With rev-vdW-DF2, we obtain for the H₂ adsorbate on Ir(211) precovered with ethylcyclopentadienyl at an areal density of 2.2 nm⁻² (periodic surface cell of 1.82 square nanometres) (remark: this method missed its lab check on clean surfaces; an adsorbed state may be short-lived; it may split as it lands; the clean surface's cell may differ in width) an adsorption energy penalty vs. the clean surface (positive = weaker binding) of -0.01 eV.

With transition-state theory on HSE06-D3(BJ)//r2SCAN+rVV10, we obtain for the etch step (*Ge)GeI3 → *GeI + GeI2(g) (GeI2 leaving; once the site has reacted with 2 HI) on Ge(111), with one H on each top Ge atom (1.25 nm² cell) (remark: r2SCAN+rVV10 missed its lab check on barriers; the products lie above the transition state; the saddle may be that of another motion) a log10 of the first-order rate constant k (s⁻¹) for crossing the barrier at 25 °C of 1.8, a log10 of the first-order rate constant k (s⁻¹) for crossing the barrier at 250 °C of 6.6 and a log10 of the first-order rate constant k (s⁻¹) for crossing the barrier at 600 °C of 9.1.

With RPBE on rescaled PBEsol geometries, we obtain for the B step edge (close-packed, triangular microfacet) on the (111) face of cobalt metal (Co) in Fm3̄m (no reconstruction, monolayer-high, from the (331) vicinal surface with 5.0 Å wide terraces) (remark: such dipoles came out smaller than the few measured ones) a step dipole per period along the edge (positive values lower the work function) of 0.186 D.

Calculations on substitutional cadmium on the gallium site (CdGa) in α-gallia in R3̄c (using elemental reference phases for the atomic chemical potentials) with rev-vdW-DF2 with HSE06 band edges (remark: not checked against measurements) yield a formation energy with the Fermi level at midgap of 3.75 eV and a defect charge state q (EF at midgap) of -1 e.

With PBE0-D3(BJ) on r2SCAN+rVV10 geometries, we obtain for the reaction Si-O + CH3OH → Si-OCH3 + H-O of one molecule with one Si-O bond in B- and P-doped silica glass with B:P:Si = 3:2:14 (simulated as Si₂₈B₆P₄O₇₅) (at a typical Si–O–Si linkage of 143°, breaking bond 1.62 Å, target Si bonded to 4 O, leaving O to 2 Si) (remark: the same calculation in r2SCAN+rVV10 missed its lab check on reaction energies; the glass is a bond-switching model) a product-state energy with the free molecule plus empty glass as the zero of energy (negative = more stable) of 0.58 eV.

Calculations on the reaction CH2CNH* → CH2CN* + H* on Hf/N-terminated HfN(100) with harmonic transition-state theory on r2SCAN+rVV10//rev-vdW-DF2 (remark: the same calculation in rev-vdW-DF2 missed its lab check on barriers) yield a lg(k_fwd/s⁻¹) at 200 °C of 2.3, a lg(k_fwd/s⁻¹) at 300 °C of 4.3, a lg(k_fwd/s⁻¹) at 400 °C of 5.7, a log10 of the site-normalized backward rate constant in s⁻¹ at unit coverages, 300 °C of -2.6 and a common logarithm of the reaction probability per molecule striking the surface from the gas at 300 °C of 0.0.

Calculations on the band of the rock of CH3 bonded to N (mixed with the antisymmetric N-C stretch of CH3 bonded to N; the lower in wavenumber of 2 such; 9 modes per cell) at the reacting site after the step O-H* + Hf(NMe2)4 → O-Hf(NMe2)3* + HNMe2 on 4H-SiC(0001), with one OH on each top Si atom (1.0 nm² cell) with rev-vdW-DF2 (remark: an idealized termination; the product may have lower forms) yield a harmonic freq. (intensity-weighted avg.) of 1088 cm^-1.

With r2SCAN+rVV10, we obtain for one Pb atom on free-standing monolayer 1H-WS2 with O in place of one S of the upper face (where it lands from below) a QB(Pb) of 0.26 e, an atomic moment of lead by Hirshfeld analysis of 1.45 Bohr magnetons, a total magnetic moment of 2 Bohr magnetons and a shortest Pb–S distance d_min of 2.67 Å.